First-principles data

RbF$_5$ (I4$_1$/amd); GGA-PBEsol; ΔE$_f$ -0.97 eV atom⁻¹
LaInCu2Te4 (P2/m); r²SCAN; ΔE$_f$ -0.68 eV atom⁻¹
SnCd$_2$STe$_2$ (P$\bar{3}$m1); GGA-PBEsol; ΔE$_f$ -0.32 eV atom⁻¹
La$_2$RhIn$_4$Ge$_2$ (I4/mmm); rev-vdW-DF2 (remark: doubtful: it includes the strain energy of another functional's geometry); ΔE$_f$ -0.57 eV atom⁻¹
ordered Ir$_2$Si$_{0.5}$Ge$_{0.5}$ (Pmn2$_1$); HSE; ΔE$_f$ -0.42 eV atom⁻¹
Ca$_4$Ga$_3$Ge (Pmm2); SevenNet-0 (machine-learned potential); ΔE$_f$ -0.55 eV atom⁻¹
AgIn$_3$Sb$_2$Se$_2$ (P$\bar{4}$m2); LAK (remark: doubtful: it includes the strain energy of another functional's geometry); ΔE$_f$ -0.42 eV atom⁻¹
NiMgAs (F-43m); PET-OMat-S (machine-learned potential); ΔE$_f$ -0.41 eV atom⁻¹
RuPdPt6Ge4 (Pm); SevenNet-0 (machine-learned potential); ΔE$_f$ -0.39 eV atom⁻¹
Zn3GeS4 (Pmm2); r2SCAN+rVV10; ΔE$_f$ -0.70 eV atom⁻¹
Zr2Si (I4/mmm); r²SCAN; ΔE$_f$ -0.74 eV atom⁻¹ [experimental value: Zr2Si (I4/mcm): formation enthalpy -210 kJ/mol (298 K)]
Y$_2$PdZnO$_6$ (R$\bar{3}$); MACE-MPA-0 (machine-learned potential); ΔE$_f$ -2.26 eV atom⁻¹
SrZn2YTe4 (P2/m); BEEF-vdW; ΔE$_f$ -0.82 eV atom⁻¹
V$_4$MnIr$_5$ (P4/mmm); r²SCAN; ΔE$_f$ -0.54 eV atom⁻¹
Sc$_3$Ni$_4$Zn$_2$ (C2/m); GGA-PBEsol; ΔE$_f$ -0.42 eV atom⁻¹
antiperovskite Ca3SnO (Pm-3m); optB88-vdW; ΔE$_f$ -1.90 eV atom⁻¹